DFT results

When Pd is calculated with GGA-PBE, the N(EF) is 2.394 states/eV per atom and the average Fermi velocity is 2.704 10⁵ m/s.
We ran r2SCAN meta-GGA on Ni6BSn2 (space group P-62m, No. 189) and found that its N(EF) is 0.456 states/eV per atom.
We ran LDA (VWN) on rock salt HfN (space group Fm-3m, No. 225) and found that its N(EF) is 0.317 states/eV per atom and its average Fermi velocity is 10.70 10⁵ m/s.
We ran TPSS on HfWS3Se (space group P3m1) (on the lattice of ReWS3Se) and found that its N(EF) is 0.228 states/eV per atom.
When Ag4ScLu3 (space group Im-3m, No. 229) (cell parameters taken from ScCd3Ag4) is calculated with GGA-PBE, the N(EF) is 0.576 states/eV per atom.
We ran GGA-PBE on TaSiC2 (space group P6_3mc, No. 186) and found that its N(EF) is 0.364 states/eV per atom, its Voigt–Reuss–Hill shear modulus is 102.4 GPa, its modulus of elasticity (Hill average) is 261.8 GPa, its C11 is 381.9 GPa, its C12 is 110.3 GPa and its C13 is 112.7 GPa.
When ordered Al0.5Ga1.5NP (space group P3m1, No. 156) is calculated with WC, the N(EF) is 0.106 states/eV per atom.
We ran GGA-PBE on VTiO4 (space group Cmmm, No. 65) (cell parameters taken from WVO4) and found that its N(EF) is 0.444 states/eV per atom, its electron spin polarization in an energy window around EF is 100 % and its largest on-site spin moment is 1.007 Bohr magnetons.
When V2Ta (space group Fd-3m, No. 227) (cell parameters taken from ZrV2) is calculated with revTPSS, the N(EF) is 1.994 states/eV per atom.
When ordered Zr0.5Ti0.5Si2 (space group Amm2, No. 38) (ε_[010] = -0.5%, uniaxial) is calculated with GGA-PBEsol, the N(EF) is 0.195 states/eV per atom, the total energy per atom referenced to zero strain is 0.252 meV atom⁻¹ and the uniaxial stress (tension positive) is -1.056 GPa.
We ran GGA-PBEsol on ZrHfCu2 (space group Pmma) (remark: doubtful: the k-mesh, or the interpolation on it, may be too coarse) and found that its N(EF) is 0.957 states/eV per atom.
We ran DFT-LDA on CdSnTe2 (space group P4/nmm, No. 129) (pressure: 4 GPa) and found that its N(EF) is 0.287 states/eV per atom.